crystal	symmetry	case	theory	remark	activation energy for Nb-vacancy-mediated diffusion at equilibrium under Nb-rich conditions, referenced to the most stable site [eV]	equilibrium activation energy for diffusion by the Nb vacancy mechanism, relative to its most stable site (N-rich limit) [eV]
NbN	P-6m2	dissolved Ti, rich limits set by the pure elements or spontaneous vacancies, ignoring other compounds	optB86b-vdW on r²SCAN geometries	the same calculation in r2SCAN missed its lab check	6.53	3.86
niobium subnitride (Nb<sub>2</sub>N)	P-31m	rhodium impurity atoms dissolved, chemical-potential range limited by precipitation of the pure elements or by vacancies forming spontaneously, without other compounds as competing phases	RPBE on r²SCAN geometries	the same calculation in r2SCAN missed its lab check	5.04	3.82